GGA-PBEsol gives the tetragonal Zr$_{5}$Ru$_{4}$Cu(110) surface in P4/mmm (9.1 Å thick film) a work function of 4.23 eV.
r²SCAN gives the rhombohedral Ca$_{4}$Pt$_{2}$Pd(10-11) surface in R-3m (8.3 Å thick film) a work function of 2.47 eV.
vdW-DF-cx gives a (110) film of NiCu$_{4}$ (t$_{film}$ ≈ 8 Å, surface ∥ parent {210}_cubic, outermost Cu → Ru) a work function of 4.07 eV.
r²SCAN+rVV10 gives the orthorhombic BaPtNiAl$_{5}$(010) surface in Imm2 (14.4 Å thick film) a work function of 3.46 eV.
HSEsol predicts that a (110) film of TiCo$_{2}$Si (thickness ~8 Å, Fe replacing the outermost Co atoms) has a work function of 4.62 eV.
r²SCAN gives the tetragonal ScAg$_{8}$(110) surface in I4/mmm (6.1 Å thick film) a work function of 4.24 eV.
TPSS gives a Sb substitutional on Si (Sb$_{Si}$) in a sheet of silicon ditelluride (1-in-8 replacement) (remark: doubtful) a work function of 4.80 eV.
MVS gives a (010) film of Nb$_{3}$Mo$_{2}$Ru (approximately 14 Å thick, {110} in cubic notation) a work function of 4.35 eV.
GGA-PBEsol gives the tetragonal Fe$_{4}$Pt$_{5}$(110) surface in I4/mmm (11.4 Å thick film) a work function of 4.99 eV.
HSE06 gives the hexagonal Pd$_{6}$SiSb$_{2}$(10-10) surface in P-62m (6.0 Å thick film) a work function of 4.81 eV.
GGA-PBEsol predicts that the tetragonal Ru$_{4}$Ir$_{4}$Co(110) surface in I4/mmm (11.3 Å thick film) has a work function of 5.33 eV.
WC gives the (110) surface of V2Mo in I4/mmm (12.8 Å film) a work function of 4.77 eV.
r²SCAN+SOC predicts that the (110) surface of IrIn3 in Pnma (11.1 Å film) has a work function of 4.22 eV.
r²SCAN gives the (10-11) surface of IrRh4 in R-3m (6.9 Å film) a work function of 4.85 eV.
HSE12 predicts that a sheet of rhombohedral Zr$_{3}$TaS$_{8}$ in R-3m (2L) has a work function of 5.23 eV.
HSE06 predicts that the orthorhombic ZrIr(001) surface in Cmcm (8.6 Å thick film) has a work function of 4.22 eV.
BEEF-vdW gives the (010) surface of Ti2Ru in Cmcm (6.6 Å film) a work function of 4.47 eV.
r²SCAN+rVV10 gives Bi substituting for Hf (site 1 of 3) in a sheet of Hf3ZrSeTe7 (1 in 12) (remark: doubtful) a work function of 5.24 eV.
GGA-PBEsol gives the orthorhombic Pt$_{2}$GeBi(010) surface in Pbcm (7.3 Å thick film) a work function of 4.44 eV.
HSE06 predicts that the monoclinic MnNi$_{3}$Ga(001) surface in C2/c (8.2 Å thick film) (remark: doubtful) has a work function of 4.54 eV.
vdW-DF2 predicts that the tetragonal RuGeSi(001) surface in P4/nmm (5.4 Å thick film) has a work function of 4.80 eV.
HSE06 predicts that the monoclinic Pd$_{2}$AsTe(100) surface in P2$_{1}$/c (8.1 Å thick film) has a work function of 4.84 eV.
r²SCAN gives the (10-10) surface of ZrCu2Ga in P63/mmc (10.8 Å film) a work function of 3.57 eV.
HSE06 gives the trigonal Y$_{2}$ZrN$_{3}$(10-10) surface in P-3m1 (8.7 Å thick film) a work function of 3.57 eV.